First-principles data

Formula  System  Method  Remark  Result
hydrogen-terminated silicon (111) with one Si-H bond per top-layer atom  etch step (*Si)GeH(OH)2 → *Si(OH) + GeH(OH)(g) (GeH(OH) leaving), 1.15 nm² supercell  r²SCAN+rVV10  this method missed its lab check on barriers  activation energy Ea 1.15 eV; effective barrier (largest energy rise from an earlier to a later state along the pathway, including desorption) 1.19 eV
otherwise H-covered Si(001)-2×1 with rebonded SB steps  reaction PH3(g) → PH2* + H* (dissociative adsorption) at two neighbouring rebonded atoms at a step's foot (bare Ge and bare Ge), 4.73 nm² cell  r²SCAN+rVV10  this method missed its lab check on barriers  Ea from the adsorbed state 0.21 eV; transition-state energy relative to the separated reactants -0.73 eV; reverse activation energy 1.26 eV
hydroxylated (-111) surface of monoclinic HfO2, bearing 2.3 terminal and 2.3 bridging OH groups per square nanometre  reaction O-Hf(NEtMe)3* + O3 → O-Hf(NEtMe)2(NMeCHMe-OOOH)* (oxidant's insertion; following O-H* + Hf(NEtMe)4 → O-Hf(NEtMe)3* + HNEtMe; the grafted Hf is bonded to two O of the surface), surface cell area 1.31 nm²  r²SCAN+rVV10  not checked against measurements; a barrierless path may exist; a higher saddle may lie on the way; a lower path may exist; a spin crossing wasn't calculated; one determinant describes ozone poorly  barrier height with respect to an intermediate 0.79 eV; transition-state energy relative to the separated reactants -1.11 eV; reverse activation energy 1.65 eV
Ge(100)-(2×1) with each dimer carrying SH on one atom and H on the other, SH always on the same side of the row  reaction S-H* + HfCl4 → S-HfCl3* + HCl (first ligand exchange), surface cell area 1.28 nm²  r²SCAN+rVV10  this method missed its lab check on barriers; no saddle was found  Ea from the adsorbed state 1.06 eV; overall reaction barrier, maximum energy rise from any state to a subsequent state, including product desorption 1.06 eV
α-cristobalite SiO2(101) at a single-silanol coverage of 4.9 groups/nm²  etch step (*O)3Si(OH) + H2O(g) → (*O)2Si(OH)2 + *OH (H2O breaking the Si-O back bond, with a neighbouring group of the surface as the proton's relay), 1.63 nm² supercell  r²SCAN+rVV10  this method missed its lab check on barriers; a higher saddle may lie on the way; a lower path may exist  Ea (from the adsorbed state) 2.36 eV; transition-state energy relative to the separated reactants 1.61 eV; reverse activation energy 1.11 eV
beta-Si3N4 (0001) surface, 6.0 NH2/nm² + 6.0 NH/nm²  reaction N-H* + SiH2(NEt2)2 → N-SiH2(NEt2)* + HNEt2 (first ligand exchange), surface cell area 1.50 nm²  ωB97M-V//r²SCAN+rVV10  r2SCAN+rVV10 missed its lab check on barriers  Ea from the adsorbed state 1.36 eV; transition-state energy relative to the separated reactants 0.65 eV; activation energy of the reverse reaction starting from the adsorbed products 1.49 eV; overall reaction barrier, maximum energy rise from any state to a subsequent state, including product desorption 1.36 eV
amorphous Al2O3 with 7.2 OH/nm²  reaction O-H* + Si2H6 → O-SiH3* + SiH4, 1.11 nm² surface unit cell  rev-vdW-DF2//r²SCAN+rVV10  r2SCAN+rVV10 missed its lab check on barriers; includes a surface proton's move; one patch of a glass that a learned potential made; other bonds change too; the slab has a lower form  activation barrier relative to the adsorbed state 1.00 eV
hydroxylated (0001) surface of hexagonal La2O3 with 10.0 OH groups per nm²  reaction HfCl4 → HfCl3* + Cl*, 1.20 nm² surface unit cell  optB88-vdW//r²SCAN+rVV10  r2SCAN+rVV10 missed its lab check on barriers; includes a rearrangement of the surface; other bonds change too; the slab has a lower form; the surface has many forms, and lower ones may exist  activation barrier relative to the adsorbed state 0.73 eV